Within DLPNO-CCSD(T)/CBS//B3LYP-D4 plus ωB97M-V/SMD solvation, the aqueous cleavage of the Si-Si bond of SiH2(NH2)-SiH3 (a cluster model of silicon-rich nitride) by F⁻ (3 added explicit waters, c(etchant) = 1 mol/L, associative path instead of the lowest path located) (remark: this method missed its lab check; rough, as a constrained structure stands in for a saddle) is found to have a Gibbs free energy of activation ΔG‡ at 25 °C for the greatest climb from the reactants or any previously reached minimum of 79.4 kJ/mol.

Within DFT (r2SCAN), a Ga atom (bonded to 4 O; 3.36 Å from the defect) at an O vacancy (charge +2; the missing O was bonded to 4 Zn; nearest metals Zn at 2.3 Å, Zn at 2.5 Å, Zn at 2.7 Å, Zn at 2.7 Å and Ga at 3.3 Å) in amorphous Ga-Zn-O with Ga:Zn = 1:1 (remark: such values missed their lab check; a learned potential made the glass) is found to have a ⁷¹Ga quadrupolar coupling constant C_Q of -8.6 MHz and a quadrupole asymmetry parameter η of 0.74.

hydrogen interstitial (H_i) in a-In-Ga-Sn-O with In:Ga:Sn = 1:1:1 was studied in HISS (remark: a learned potential made the glass; not checked against measurements; some of its traps are shallow in r2SCAN, and may ionise in a larger cell), where its standard deviation among sites of the energy of the hydroxyl form with two neighbouring trapped electrons minus that of the hydride form in the -1 charge state equals 0.31 eV.

Within rev-vdW-DF2, the SiI–TiSi₂(131) adsorption system (Strukturbericht C54 substrate, Si/Ti termination, Miller indices in the a < b < c setting) (remark: some starts fell apart, so it may be short-lived) is found to have a total net Bader charge summed over the adsorbate atoms of -0.51 e, a Δφ on adsorption at 1.11 nm² per adsorbate of 0.31 eV and a top harmonic vibrational frequency of the adsorbed species of 279 1/cm.

the decomposition of surface-bound SiI₂OCH₃ to surface-bound SiIOCH₃ and I on Si-terminated ZrSi₂(021) (c < a < b) was studied in harmonic transition-state theory on r2SCAN+rVV10//rev-vdW-DF2 (remark: the same calculation in rev-vdW-DF2 missed its lab check on barriers), where its log10 k_f(200 °C) in s⁻¹ equals 10.8, its log10 k_f(300 °C) in s⁻¹ equals 11.2, its log10 k_f(400 °C) in s⁻¹ equals 11.5 and its log10 of the site-normalized backward rate constant in s⁻¹ at unit coverages, 300 °C equals 4.0.

Rh(EtCp)(chd) adsorbed on Rh(100) (chd: 1,3-cyclohexadiene) was studied in optB88-vdW//rev-vdW-DF2 (remark: the same calculation in rev-vdW-DF2 missed its lab check), where its adsorption energy, with more negative values meaning stronger binding equals -1.86 eV and its formation energy, ΔE_form, using solid Rh, CH₄ gas and H₂ gas as references equals 11.86 eV.

Within rev-vdW-DF2, the reaction Ni(CH2CHCH2)(Cp)* → Ni(CH2CHCH2)* + (Cp)* on Ni/Si-terminated NiSi(111) precovered with 5.2 Cl per nm² (1.16 nm² surface supercell) (remark: this method missed its lab check on clean surfaces' barriers; the saddle has no imaginary mode on a rigid slab; the layer rearranges into a higher form than its reference, and a lower one may exist; the search may have missed a lower arrangement of the layer; DFT didn't follow the whole path) is found to have a forward activation barrier from the adsorbed reactant of 0.66 eV and an E_TS relative to the gas-phase reactant of -0.03 eV.

the first intermediate in the aqueous cleavage of the Si-H bond of SiH(OH)2-H by OH⁻ (3 further explicit waters, etchant at 1 mol/L, associative path; at this point: adduct) was studied in ωB97M-V/SMD//B3LYP-D4, where its Wiberg bond index (WBI) for the Si-H bond to the departing group equals 0.73, its IAO-derived charge of the silicon center equals 1.37 e and its charge of the departing H atom in the intrinsic atomic orbital basis equals -0.31 e.

An O atom (bonded to 1 In and 2 Ga; 3.12 Å from the defect) at an O vacancy with one H 4.1 Å away (charge +1; as H on metal; the missing O was bonded to 3 Ga; the metals nearest to the vacant site are Ga at 2.2 Å, Ga at 2.6 Å, Ga at 2.9 Å, Ga at 3.1 Å and Ga at 3.1 Å) in amorphous In-Ga-O with In:Ga = 1:5 was studied in DFT (r2SCAN) (remark: not checked against measurements; a learned potential made the glass; without the cell's charged background, about 0.2 eV higher per unit of positive charge; with the core hole its sign may differ), where its initial-state oxygen 1s core-electron binding energy minus its mean value in the film without defects equals 0.18 eV and its change in the atom's initial-state O 1s binding energy on introducing the defect equals -0.07 eV.

Within r2SCAN+rVV10, a single Ru adatom on Ru(0001) with 1/4 ML of adsorbed Cl (remark: the slab's magnetism may be an artefact; the added element's arrangement is assumed) is found to have a shortest adatom–Ru bond length at the saddle point of the hop with the lowest activation energy of 2.33 Å, a perpendicular height at the transition state for the most favourable hop, referenced to the clean surface's highest atom of -0.04 Å, a Bader charge at the transition state for the most favourable hop of 0.25 e and an unsigned Hirshfeld spin moment of the adatom in the transition state for the easiest hop of 1.87 Bohr magnetons.

An ordered monolayer of the alcohol C18H38O (R-OH → RO* + H*, R = octadecyl, H* on a surface anion) on uncoated wurtzite-phase ZnO (101̄0) was studied in optB88-vdW on rev-vdW-DF2 geometries (remark: not checked against measurements; a small difference, which magnifies errors; at one density or more, protons moved, so the layer isn't quite the equation's product), where its energy change per molecule added on taking the packing density from 2.98 to 3.98 per nm² (negative if energy is released) equals -3.7 eV and its energy change per molecule added on taking the packing density from 3.98 to 4.47 per nm² (negative if energy is released) equals -3.8 eV.

the reaction cyclo[CH2CH2CH2CH2CH2CH]* → cyclo[CH2CH2CH2CH2CHCH]* + H* on Ir(100) was studied in harmonic transition-state theory on optB88-vdW//rev-vdW-DF2 (remark: the same calculation in rev-vdW-DF2 missed its lab check on barriers), where its log10 k_f(200 °C) in s⁻¹ equals 9.0, its log10 k_f(300 °C) in s⁻¹ equals 9.7, its log10 k_f(400 °C) in s⁻¹ equals 10.2 and its log10 of the site-normalized backward rate constant in s⁻¹ at unit coverages, 300 °C equals 4.6.

a 6-atom tungsten nucleus on the clean monoclinic WO₃(001) surface (most stable configuration found, no reaction with the surface) was studied in HSE06+D3(BJ)//r2SCAN+rVV10 (remark: the same calculation in r2SCAN+rVV10 missed its lab check; may include a change of the surface itself; an atom lies within the surface; includes the cost of raising sunken adatoms to the surface; rests on an intact structure that is metastable against reacting with the surface), where its average adatom–adatom binding energy per atom of the cluster, isolated-adatom reference (positive = attractive) equals -0.06 eV.

Ru incorporated on the Al sublattice in w-aluminum nitride (charge +2, spin 1/2, about Cs symmetry, nucleus: Ru with 4 N at 1.86 to 1.96 Å, part of the defect and with the most spin) was studied in hybrid DFT (HSE06) (remark: transition-metal guests' couplings missed their lab check; the orbital term is left out, and may be large), where its one third of the trace of the ¹⁰¹Ru hyperfine tensor equals 56.9 MHz and its ¹⁰¹Ru anisotropic hyperfine constant b (A∥ = a + 2b) equals -29.9 MHz.

Vanadium incorporated on the Ba sublattice in tetragonal BTO (chemical potentials referenced to the elemental phases) was studied in hybrid DFT (HSE06) (remark: the perfect host is probably unstable at 0 K; a hybrid suits this metal reservoir poorly; not checked against measurements), where its defect formation enthalpy with the Fermi energy at midgap equals 1.05 eV, its energetically most favorable charge state, Fermi level halfway between VBM and CBM equals 3 e, its defect formation energy at the valence band maximum (q = +3) equals -3.97 eV, its defect formation energy at the valence band maximum (q = +1) equals -0.40 eV and its defect formation energy at the valence band maximum (q = 0) equals 2.80 eV.

Within LAK on r2SCAN geometries, F-43m AlSb containing 5.4×10²⁰ cm⁻³ of Ge_Al defects (3.12% of Al sites) (periodic doping, neutral charge state, lattice vectors held at pristine r2SCAN+rVV10 values, SOC off) (remark: not checked against measurements) is found to have a CB group velocity divided by that of the pristine host, corrected for supercell folding and taken at the level one electron per impurity atom would reach of 0.99, an unfolded conduction-band spectral weight at the Fermi level expected for one electron per dopant of 79 %, a proportion of conduction-band wavefunction weight on Ge sites at E_F assuming one electron per dopant of 3.7 % and a projected weight of the undoped conduction band on the atom to be replaced, at the level one electron per dopant would reach of 1.3 %.